NaCl-type cerium nitride(111) (half a plane of N termination above Ce) was studied in r2SCAN, where its tensile surface stress averaged over directions equals -1.1 N/m. The (001) surface of Ca5Cu6O12 (P2/c) (ending in half a plane of Cu over O and Ca) was studied in r2SCAN, where its tensile surface stress averaged over directions equals 0.4 N/m. The (110) facet of cobalt antimony sulfide (CoSbS) (P2₁3) (half a plane of S termination above Co) was studied in r2SCAN, where its tensile surface stress averaged over directions equals 0.8 N/m. Within r2SCAN, Zn₂Sc₂O₅(11-20) (R3m) (Zn₂Sc₂O₅ termination above Zn₂Sc₂O₅) is found to have a tensile surface stress averaged over directions of 0.8 N/m.